{"compound": "Mn(PF6)2", "space_group": "P-1", "method": "r2SCAN+U+rVV10", "E(VB) − E(VB−1) in the spin channel of the valence-band maximum [eV]": 0.03}